Simulation summary

Within PBEsol, tetragonal BaLa3 [P4/mmm, no. 123] is found to have an elastic stiffness coefficient c13 of 12.89 GPa, an elastic stiffness coefficient c33 of 35.73 GPa, an elastic stiffness coefficient c44 of 16.82 GPa, a ν_VRH of 0.223, a longitudinal sound speed in the polycrystalline material of 2.508 km s⁻¹ and a transverse acoustic velocity v_T in polycrystalline form of 1.498 km s⁻¹.
tetragonal Hf2NiAg3 [P4mm, no. 99] was studied in PBEsol, where its elastic stiffness coefficient c13 equals 116.2 GPa, its elastic stiffness coefficient c33 equals 224.3 GPa, its elastic stiffness coefficient c44 equals 64.09 GPa, its largest atomic spin magnetic moment equals 0.113 μB and its ν_VRH equals 0.363.
Within PBEsol, rhombohedral Co2NiAl5 [R-3m, no. 166] is found to have an elastic stiffness coefficient c13 of 60.82 GPa, an elastic stiffness coefficient c33 of 213.1 GPa, an elastic stiffness coefficient c44 of 40.39 GPa, a largest atomic spin magnetic moment of 1.247 μB and a ν_VRH of 0.305.
Within PBEsol, tetragonal Fe2CuAl3 [P4/mmm, no. 123] is found to have an elastic stiffness coefficient c13 of 126.0 GPa, an elastic stiffness coefficient c33 of 243.5 GPa, an elastic stiffness coefficient c44 of 127.0 GPa, a largest atomic spin magnetic moment of 0.162 μB, a ν_VRH of 0.265 and a longitudinal sound speed in the polycrystalline material of 7.038 km s⁻¹.
Within PBEsol, tetragonal CoAg2Al2 [I4mm, no. 107] is found to have an elastic stiffness coefficient c13 of 119.8 GPa, an elastic stiffness coefficient c33 of 135.5 GPa, an elastic stiffness coefficient c44 of 68.77 GPa, a largest atomic spin magnetic moment of 0.404 μB, a ν_VRH of 0.363 and a longitudinal sound speed in the polycrystalline material of 4.835 km s⁻¹.
TiIr2In [P4/mmm] was studied in PBEsol, where its elastic stiffness coefficient c13 equals 168.5 GPa, its elastic stiffness coefficient c33 equals 295.8 GPa, its elastic stiffness coefficient c44 equals 77.79 GPa, its ν_VRH equals 0.327, its longitudinal sound speed in the polycrystalline material equals 4.683 km s⁻¹ and its transverse acoustic velocity v_T in polycrystalline form equals 2.375 km s⁻¹.
trigonal LaCu2InO4 [P-3m1, no. 164] was studied in PBEsol, where its elastic stiffness coefficient c13 equals 92.89 GPa, its elastic stiffness coefficient c33 equals 244.5 GPa, its elastic stiffness coefficient c44 equals 10.59 GPa, its ν_VRH equals 0.404, its longitudinal sound speed in the polycrystalline material equals 4.967 km s⁻¹ and its transverse acoustic velocity v_T in polycrystalline form equals 1.995 km s⁻¹.
Fe4CoSi [P4/mmm] was studied in PBEsol, where its elastic stiffness coefficient c13 equals 183.5 GPa, its elastic stiffness coefficient c33 equals 361.7 GPa, its elastic stiffness coefficient c44 equals 145.6 GPa, its largest atomic spin magnetic moment equals 2.690 μB, its ν_VRH equals 0.289 and its longitudinal sound speed in the polycrystalline material equals 6.939 km s⁻¹.
Within PBEsol, SrRhO6I [P312] is found to have an elastic stiffness coefficient c13 of 57.98 GPa, an elastic stiffness coefficient c33 of 110.3 GPa, an elastic stiffness coefficient c44 of 42.18 GPa, a ν_VRH of 0.304, a longitudinal sound speed in the polycrystalline material of 5.466 km s⁻¹ and a transverse acoustic velocity v_T in polycrystalline form of 2.898 km s⁻¹.
Within PBEsol, ZrGeO4 [I41/amd] is found to have an elastic stiffness coefficient c13 of 142.4 GPa, an elastic stiffness coefficient c33 of 436.3 GPa, an elastic stiffness coefficient c44 of 85.93 GPa, a ν_VRH of 0.319, a longitudinal sound speed in the polycrystalline material of 7.690 km s⁻¹ and a transverse acoustic velocity v_T in polycrystalline form of 3.964 km s⁻¹.
tetragonal Co3Pd [I4/mmm, no. 139] was studied in PBEsol, where its elastic stiffness coefficient c13 equals 177.7 GPa, its elastic stiffness coefficient c33 equals 321.6 GPa, its elastic stiffness coefficient c44 equals 139.5 GPa, its largest atomic spin magnetic moment equals 1.777 μB and its ν_VRH equals 0.305.
Within PBEsol+D3, tetragonal Rb2CdF4 [I4/mmm, no. 139] is found to have an elastic stiffness coefficient c13 of 28.95 GPa, an elastic stiffness coefficient c33 of 82.46 GPa, an elastic stiffness coefficient c44 of 14.32 GPa, a ν_VRH of 0.311, a longitudinal sound speed in the polycrystalline material of 4.071 km s⁻¹ and a transverse acoustic velocity v_T in polycrystalline form of 2.132 km s⁻¹.
Within PBEsol, TaWN [P3m1] is found to have an elastic stiffness coefficient c13 of 290.5 GPa, an elastic stiffness coefficient c33 of 455.1 GPa, an elastic stiffness coefficient c44 of 114.1 GPa, a ν_VRH of 0.354, a longitudinal sound speed in the polycrystalline material of 5.238 km s⁻¹ and a transverse acoustic velocity v_T in polycrystalline form of 2.491 km s⁻¹.
Cs2Ca2PAs [P4mm] was studied in PBEsol, where its elastic stiffness coefficient c13 equals 14.88 GPa, its elastic stiffness coefficient c33 equals 35.79 GPa, its elastic stiffness coefficient c44 equals 7.17 GPa and its ν_VRH equals 0.276.
trigonal SrPtTeO6 [P312, no. 149] was studied in PBEsol, where its elastic stiffness coefficient c13 equals 61.80 GPa, its elastic stiffness coefficient c33 equals 109.8 GPa, its elastic stiffness coefficient c44 equals 42.71 GPa, its ν_VRH equals 0.308, its longitudinal sound speed in the polycrystalline material equals 5.004 km s⁻¹ and its transverse acoustic velocity v_T in polycrystalline form equals 2.638 km s⁻¹.
SrPbSe2 [R-3m] was studied in PBEsol, where its elastic stiffness coefficient c13 equals 38.21 GPa, its elastic stiffness coefficient c33 equals 74.98 GPa, its elastic stiffness coefficient c44 equals 41.58 GPa, its ν_VRH equals 0.264, its longitudinal sound speed in the polycrystalline material equals 3.669 km s⁻¹ and its transverse acoustic velocity v_T in polycrystalline form equals 2.079 km s⁻¹.
trigonal Mo3MnAl2C2 [P3m1, no. 156] was studied in PBEsol, where its elastic stiffness coefficient c13 equals 143.2 GPa, its elastic stiffness coefficient c33 equals 344.5 GPa, its elastic stiffness coefficient c44 equals 136.6 GPa, its largest atomic spin magnetic moment equals 1.567 μB, its ν_VRH equals 0.250 and its longitudinal sound speed in the polycrystalline material equals 7.188 km s⁻¹.
Within PBEsol, AgCuHgSiS4 [I-4] is found to have an elastic stiffness coefficient c13 of 66.02 GPa, an elastic stiffness coefficient c33 of 91.01 GPa, an elastic stiffness coefficient c44 of 30.08 GPa, a ν_VRH of 0.362, a longitudinal sound speed in the polycrystalline material of 4.443 km s⁻¹ and a transverse acoustic velocity v_T in polycrystalline form of 2.064 km s⁻¹.
Within r²SCAN, hexagonal Gd3Ag3Si2Ge [P-62m, no. 189] is found to have an elastic stiffness coefficient c13 of 65.97 GPa, an elastic stiffness coefficient c33 of 154.4 GPa, an elastic stiffness coefficient c44 of 66.79 GPa, a frequency of the highest optical mode at Γ in the computed cell of 277.9 cm-1, a largest atomic spin magnetic moment of 7.092 μB and a formation energy referenced to the P-62m phases of GdAgSi and GdAgGe of 1.326 meV/atom.
Within PBEsol, Mg2Co2Ge [P4/mbm] is found to have an elastic stiffness coefficient c13 of 52.16 GPa, an elastic stiffness coefficient c33 of 166.4 GPa, an elastic stiffness coefficient c44 of 53.22 GPa, a largest atomic spin magnetic moment of 0.116 μB and a ν_VRH of 0.291.
hexagonal GdCuGe [P63/mmc, no. 194] was studied in PBEsol, where its elastic stiffness coefficient c13 equals 61.49 GPa, its elastic stiffness coefficient c33 equals 105.5 GPa, its elastic stiffness coefficient c44 equals 62.27 GPa, its largest atomic spin magnetic moment equals 7.002 μB, its ν_VRH equals 0.239 and its longitudinal sound speed in the polycrystalline material equals 4.489 km s⁻¹.
Within PBEsol, hexagonal Co3NiCu2 [P-6m2, no. 187] is found to have an elastic stiffness coefficient c13 of 117.6 GPa, an elastic stiffness coefficient c33 of 372.2 GPa, an elastic stiffness coefficient c44 of 66.70 GPa, a largest atomic spin magnetic moment of 1.592 μB, a ν_VRH of 0.333 and a longitudinal sound speed in the polycrystalline material of 5.811 km s⁻¹.
rhombohedral FeRh4Si2 [R-3m, no. 166] was studied in PBEsol, where its elastic stiffness coefficient c13 equals 172.8 GPa, its elastic stiffness coefficient c33 equals 336.1 GPa, its elastic stiffness coefficient c44 equals 97.31 GPa, its largest atomic spin magnetic moment equals 3.077 μB, its ν_VRH equals 0.323 and its longitudinal sound speed in the polycrystalline material equals 6.195 km s⁻¹.
Within PBEsol, tetragonal MnFe2ZnN [P4/mmm, no. 123] is found to have an elastic stiffness coefficient c13 of 133.6 GPa, an elastic stiffness coefficient c33 of 479.5 GPa, an elastic stiffness coefficient c44 of 108.1 GPa, a largest atomic spin magnetic moment of 1.315 μB, a ν_VRH of 0.279 and a longitudinal sound speed in the polycrystalline material of 6.953 km s⁻¹.